DFT results

With HSE06 (partly with r2SCAN force constants) + T-matrix and Boltzmann transport, we obtain for substitutional I on the C site (I$_\text{C}$) in 4H-SiC (4H polytype, hexagonal (h) C site, charge +3, no free-carrier scattering, 1e20 defects/cm³, averaged over directions) (remark: the same calculation in r2SCAN missed its lab check on dopants that give free carriers; the defect's scattering is probably a little low; from a small supercell, whose images affect the defect strongly) a thermal conductivity (lattice part, 200 K) of 205 W m⁻¹ K⁻¹, a thermal conductivity (lattice part, 400 K) of 112 W m⁻¹ K⁻¹ and a thermal conductivity (lattice part, 600 K) of 82.1 W m⁻¹ K⁻¹. With transition-state theory on ωB97M-V//r2SCAN+rVV10, we obtain for the reaction O-H* + Ru(EtCp)2 → O-Ru(EtCp)* + EtCpH (Ru(EtCp)2 = bis(ethylcyclopentadienyl)ruthenium) at a full inhibitor layer of (diethylamino)trimethylsilane (bound by SiMe3(NEt2) + H* → SiC3H9* + C4H11N; 2.8 per nm²) on non-crystalline SiO$_{2}$ with 4.1 surface OH groups per square nanometer (1.45 nm² cell, gas at 10 Pa) (remark: not checked against measurements; from a constrained structure, not a true saddle; one patch of a glass that a learned potential made; the final products' energy is unknown; the slab has a lower form; with estimated vibrations) a log₁₀ of the net reaction rate per surface site (s⁻¹) at 150 °C, side reactions ignored of -64.7, a log₁₀ of the net reaction rate per surface site (s⁻¹) at 250 °C, side reactions ignored of -53.0 and a log₁₀ of the net reaction rate per surface site (s⁻¹) at 350 °C, side reactions ignored of -45.0. Calculations on the aqueous cleavage of the Si-O bond of SiF3-OB(OH)3⁻ (a cluster model of borosilicate glass) by water (helped by H3PO4) (3 further explicit waters, etchant at 1 mol/L, an alternative to the lowest path found, associative path) with ωB97M-V/SMD//B3LYP-D4 (remark: this method missed its lab check; rough, as a constrained structure stands in for a saddle) yield a Gibbs energy of activation at 25 °C taken as the largest increase from the reactants or any preceding minimum of 34.0 kJ mol⁻¹. With r²SCAN, we obtain for Al_i in amorphous Ru$_{37}$Ta$_{37}$N$_{26}$ (relaxed from the largest voids, mean over sites) (remark: this method missed its lab check; a learned potential made the glass; single hops understate the barrier to diffusion) a min E$_{m}$ (single hop) of 1.41 eV and a solution energy at the transition state of the lowest-barrier hop (bulk Al reference) of 1.43 eV. With PBE0-D3(BJ)//ωB97X-D3(BJ), we obtain for the gas-phase dissociative electron attachment e⁻ + MoO2Cl(NMe2) → MoO2(NMe2) + Cl⁻ (remark: not checked against measurements) a 0 K thermochemical limit for the reaction of 0.82 eV. Calculations on gaseous SiH3(OAc) with PBE0-D3(BJ) yield a Si-H bond distance, center to ligand of 1.480 Å, a shortest Si-O bond length (center to ligand) of 1.694 Å, a max. Si-O bond length (central atom to ligand) of 2.761 Å, a partial charge on the central Si from IAO population analysis of 0.88 e and a Bader charge of the central Si atom of 2.85 e. Calculations on the surface reaction SiI$_{2}$OCH(CH$_{2}$N(CH$_{3}$)$_{2}$)(CH$_{3}$)(ads) → SiIOCH(CH$_{2}$N(CH$_{3}$)$_{2}$)(CH$_{3}$)(ads) + I(ads) on NiSi(111) (Ni/Si termination) with harmonic transition-state theory on rev-vdW-DF2 (remark: this method missed its lab check on barriers) yield a log10(k$_{f}$/s⁻¹) at 200 °C of 11.7, a log10(k$_{f}$/s⁻¹) at 300 °C of 11.8, a log10(k$_{f}$/s⁻¹) at 400 °C of 12.0 and a log10 k$_{b}$ (s⁻¹ per site, unit coverages) at 300 °C of 8.5. Calculations on Si–O bond cleavage in Si(OH)F$_{2}$-OSiH$_{3}$ (a cluster model of SiO$_{2}$) by H$_{3}$PO$_{4}$ in aqueous solution (3 further explicit waters, etchant at 1 mol/L, associative path) with LC-ωPBE-D3(BJ)/SMD//B3LYP-D4 (remark: this method missed its lab check) yield a Gibbs energy of activation at 25 °C taken as the largest increase from the reactants or any preceding minimum of 50.7 kJ mol⁻¹ and a decadic logarithm of the Eyring–Polanyi rate per bond in s⁻¹ at 25 °C with etchant at 1 mol dm⁻³ of 3.9. Calculations on interstitial O in non-crystalline In-Zn oxide of metal ratio In:Zn = 2:1 (at a site where it rests at charge 0 as a peroxide ion, with O bonded to Zn at 2.08 Å, In at 2.18 Å, In at 2.44 Å, and O bonded to In at 2.26 Å, In at 2.27 Å) with r²SCAN (remark: a learned potential made the glass; not checked against measurements, and a related check on crystals missed; a single hole may be bound too weakly; one site in one model; includes a lasting rearrangement of the glass) yield an effective electron–electron correlation energy U of -0.19 eV. Calculations on the H–Ne pair (neutral atoms, isolated) (lowest electronic state found, spin-unrestricted) with scalar-relativistic r2SCAN yield a total spin squared ⟨S²⟩ at an interatomic distance of 2 Å of 0.75, a total spin squared ⟨S²⟩ at an interatomic distance of 2.2 Å of 0.75 and a total spin squared ⟨S²⟩ at an interatomic distance of 2.4 Å of 0.75. With r2SCAN + T-matrix and Boltzmann transport, we obtain for Ni in an interstitial position (Ni$_\text{i}$) in ZB InP (neutral, 1e20 defects/cm³) (remark: this method missed its lab check) a lattice thermal conductivity κ$_{L}$ at 300 K with the defect modeled as a massless force-constant perturbation of 29.5 W m⁻¹ K⁻¹. With RPBE//rev-vdW-DF2, we obtain for C$_{6}$H$_{6}$ on Ru(10$\bar{1}$5) (1.69 nm² cell) (remark: not checked against measurements) an average chemisorption or physisorption energy per adsorbate at 0.6 per nm², negative if bound of -0.94 eV, an average chemisorption or physisorption energy per adsorbate at 1.2 per nm², negative if bound of -0.91 eV, an average chemisorption or physisorption energy per adsorbate at 1.8 per nm², negative if bound of -0.80 eV and an average chemisorption or physisorption energy per adsorbate at 2.4 per nm², negative if bound of -0.67 eV.